monoclinic (P21/c) Hf0.5Zr0.5O2 with S on 1.56% of the anion sites, stress-free, one quasi-random Hf16Zr16O63S cell by r²SCAN => ⟨ε^S⟩, static relative permittivity 19.7, smallest principal component of the clamped static dielectric tensor 16.2, intermediate principal component of the static permittivity tensor (clamped) 20.5, maximum principal value of the clamped static dielectric tensor (constant strain) 22.4
monoclinic (P21/c) Hf0.5Zr0.5O2 with Y on 12.5% of the cation sites and Mo on 6.25% of the cation sites, stress-free, one quasi-random Hf13Zr13Y4Mo2O64 cell by LDA => ⟨ε^S⟩, static relative permittivity 19.9, smallest principal component of the clamped static dielectric tensor 15.9, intermediate principal component of the static permittivity tensor (clamped) 20.9, maximum principal value of the clamped static dielectric tensor (constant strain) 22.9
perovskite-type BaZrO3 with 1 Ba atom and 1 O atom removed from a cell of 8 formula units, lowest arrangement found, stress-free, space group Amm2, pseudocubic axes a ≤ b ≤ c, single domain at 0 K and fixed strain by GGA-PBEsol (remark: the same calculation in r2SCAN+rVV10 missed its lab check) => directionally averaged static relative permittivity ε_r 40.3, static ε_r (E ∥ a) 39.0, static κ along the b axis 39.0, ε_c(0) 42.8
Hf0.5Zr0.5O2:Al,Gd (P21/c monoclinic), Al on 3.12% and Gd on 3.12% of cation sites, compensating vacancies on 1.56% of O sites, stress-free, one quasi-random Hf15Zr15AlGdO63 cell by GGA-PBEsol => ⟨ε^S⟩, static relative permittivity 19.6, smallest principal component of the clamped static dielectric tensor 16.5, intermediate principal component of the static permittivity tensor (clamped) 20.7, maximum principal value of the clamped static dielectric tensor (constant strain) 21.6
cation–anion codoped Pca2₁ ZrO2 (La on 3.12% of cation sites, H on 1.56% of anion sites), stress-free, one quasi-random Zr31LaO63H cell by HSE => ⟨ε^S⟩, static relative permittivity 24.9, static dielectric constant along the long a axis at fixed strain 21.1, clamped static relative permittivity along b 26.8, ε_33^S (static, polar axis c) 26.9
Tm-doped monoclinic HfO2 (P21/c) with Tm on 6.25% of cation sites and charge-compensating vacancies on 1.56% of O sites, stress-free, one quasi-random Hf30Tm2O63 cell by HSE => ⟨ε^S⟩, static relative permittivity 16.8, smallest principal component of the clamped static dielectric tensor 14.3, intermediate principal component of the static permittivity tensor (clamped) 17.3, maximum principal value of the clamped static dielectric tensor (constant strain) 18.7
yttrium- and fluorine-doped tetragonal Hf0.5Zr0.5O2 (space group P42/nmc) with Y on 3.12% of the cation sites and F on 1.56% of the anion sites, stress-free, one quasi-random Zr16Hf15YO63F cell by LDA (remark: the same calculation in r2SCAN+rVV10 missed its lab check; functionals disagree widely) => ⟨ε^S⟩, static relative permittivity 45.9, smallest principal component of the clamped static dielectric tensor 19.6, intermediate principal component of the static permittivity tensor (clamped) 57.8, maximum principal value of the clamped static dielectric tensor (constant strain) 60.3
tetragonal phase of HfO2 (space group P42/nmc) with La substituting 12.5% of cation sites and charge-compensating vacancies on 3.12% of O sites, the dopants stacked in consecutive adjacent cation planes normal to the polar phase's a axis, stress-free, Hf28La4O62 cell by LDA (remark: the same calculation in r2SCAN+rVV10 missed its lab check; the tetragonal cell is distorted, and is tetragonal only on average; linear only in small fields) => ⟨ε^S⟩, static relative permittivity 27.6, smallest principal component of the clamped static dielectric tensor 25.3, intermediate principal component of the static permittivity tensor (clamped) 27.1, maximum principal value of the clamped static dielectric tensor (constant strain) 30.3
B1 CaO with 4 substitutional Ba on the Ca sublattice per 16-formula-unit supercell, one quasi-random cell, stress-free, space group P1, pseudocubic axes a ≤ b ≤ c, single domain at 0 K and fixed strain by r2SCAN+rVV10 with PBEsol's Born charges and ε∞ (remark: this method missed its lab check) => directionally averaged static relative permittivity ε_r 23.8, static ε_r (E ∥ a) 25.0, static κ along the b axis 23.9, ε_c(0) 22.4
Na-doped monoclinic HfO2 (P21/c) with Na on 6.25% of cation sites and charge-compensating vacancies on 4.69% of O sites, stress-free, one quasi-random Hf30Na2O61 cell by LDA => ⟨ε^S⟩, static relative permittivity 16.5, smallest principal component of the clamped static dielectric tensor 14.1, intermediate principal component of the static permittivity tensor (clamped) 17.3, maximum principal value of the clamped static dielectric tensor (constant strain) 18.1
perovskite BaZrO3 with 2 Y for Zr and 1 O vacancy in 8 formula units, lowest arrangement found, stress-free, space group Pmm2, pseudocubic axes a ≤ b ≤ c, single domain at 0 K and fixed strain by LDA (remark: the same calculation in r2SCAN+rVV10 missed its lab check; the cell is polar, so this may be a frozen ferroelectric's response) => directionally averaged static relative permittivity ε_r 38.7, static ε_r (E ∥ a) 43.5, static κ along the b axis 37.7, ε_c(0) 35.0
perovskite cell of 8 KTaO3 units with 1 of its tantalum atoms replaced by niobium, stress-free, space group Pm-3m, pseudocubic axes a ≤ b ≤ c, single domain at 0 K and fixed strain by LDA (remark: the same calculation in r2SCAN+rVV10 missed its lab check; functionals disagree on whether it's polar; the soft mode is very sensitive to the pseudopotentials) => directionally averaged static relative permittivity ε_r 412, static ε_r (E ∥ a) 412, static κ along the b axis 412, ε_c(0) 412
monoclinic (P21/c) Hf0.5Zr0.5O2 with Ba on 6.25% of the cation sites and compensating vacancies on 3.12% of the O sites, clamped to the polar phase's (111) plane at 0% biaxial strain, in its own lowest orientation, one quasi-random Hf15Zr15Ba2O62 cell by LDA (remark: not checked against measurements) => ⟨ε^S⟩, static relative permittivity 21.5, static permittivity normal to the film at fixed strain, with its long axis at about 55° to the film's normal, its twofold axis at about 55° to the film's normal and the normal within its acute angle 19.7, tr(ε_∞)/3 5.07, smallest principal component of the clamped static dielectric tensor 16.8, intermediate principal component of the static permittivity tensor (clamped) 21.4, maximum principal value of the clamped static dielectric tensor (constant strain) 26.2
La,Y-codoped polar orthorhombic (Pca2_1) Hf0.5Zr0.5O2 with La on 6.25% and Y on 6.25% of the cation sites and compensating vacancies on 3.12% of the O sites, stress-free, one quasi-random Hf14Zr14La2Y2O62 cell by LDA => ⟨ε^S⟩, static relative permittivity 24.7, static dielectric constant along the long a axis at fixed strain 21.5, clamped static relative permittivity along b 25.5, ε_33^S (static, polar axis c) 27.2
strontium and tantalum co-doped Hf0.5Zr0.5O2, monoclinic P21/c polymorph, 3.12% and 6.25% of cation sites respectively, stress-free, one quasi-random Zr15Hf14Ta2SrO64 cell by GGA-PBEsol => ⟨ε^S⟩, static relative permittivity 20.2, smallest principal component of the clamped static dielectric tensor 16.2, intermediate principal component of the static permittivity tensor (clamped) 21.1, maximum principal value of the clamped static dielectric tensor (constant strain) 23.2
HfO2 (polar orthorhombic, No. 29) doped with La and W on 6.25% and 3.12% of the cation sites respectively, stress-free, one quasi-random Hf29La2WO64 cell by HSE => ⟨ε^S⟩, static relative permittivity 23.5, static dielectric constant along the long a axis at fixed strain 19.9, clamped static relative permittivity along b 26.2, ε_33^S (static, polar axis c) 24.4
polar orthorhombic (Pca21) Hf0.5Zr0.5O2 with Mg on 6.25% of the cation sites and W on 6.25% of the cation sites, stress-free, one quasi-random Hf14Zr14Mg2W2O64 cell by r²SCAN => ⟨ε^S⟩, static relative permittivity 24.8, static dielectric constant along the long a axis at fixed strain 20.9, clamped static relative permittivity along b 27.0, ε_33^S (static, polar axis c) 26.4